First-principles data

The etch step (*Si)2(*SiH)SiH + H2O(g) + H2O(g) → (*Si)(*SiH)SiH(OH) + *SiH + H2O(g) (H2O breaking the Si-Si back bond, with a second H2O as the proton's relay) on mono-H-terminated Si(100)-(2×1) (one H bonded to each dimer atom) (simulation cell with a 1.18 nm² cross-section parallel to the surface) was studied in ωB97M-V//r2SCAN+rVV10 (remark: not checked against measurements), where its pre-reaction coadsorption energy of both molecules, negative when bound equals -0.68 eV, its reaction energy at infinite separation of both reactants and products equals -0.11 eV, its energy of the adsorbed product state with respect to the separated reactants equals -0.52 eV and its E_des of the gaseous product equals 0.41 eV.

The etch step (*O)2SiF2 + HF(g) + HF(g) → (*O)SiF3 + *OH + HF(g) (HF breaking the Si-O back bond, with a second HF as the proton's relay; once the site has reacted with 1 HF) on OH-covered amorphous SiO2 (4.1 nm⁻²) (starting geometry around one Si atom: Si-F bonds of 1.57 and 1.57 Å, Si-O bonds of 1.61 and 1.61 Å, in a cell of 1.45 nm²) was studied in ωB97M-V//r2SCAN+rVV10 (remark: not checked against measurements; one patch of a glass that a learned potential made; one site of one small amorphous model; the surface is metastable, as it has a lower form), where its pre-reaction coadsorption energy of both molecules, negative when bound equals -1.11 eV, its reaction energy at infinite separation of both reactants and products equals -0.52 eV, its best-site net reaction energy including product desorption, relative to the separated reactants equals -0.58 eV, its energy of the adsorbed product state with respect to the separated reactants equals -0.84 eV and its E_des of the gaseous product equals 0.32 eV.